Simulation summary

Calculations on hexagonal LiBeAs in P6_3mc with GGA-PBEsol yield an effective mass of electrons of 0.42 m_e.